{"compound": "Pt2Al3", "space_group": "P-3m1", "system": "V_Pt defect", "method": "PBEsol + transition-state theory with r2SCAN vibrations", "remark": "the same calculation in r2SCAN missed its lab check on diffusion in compounds", "log10 of the defect diffusivity in the basal plane in cm²/s at 300 °C": -24.3}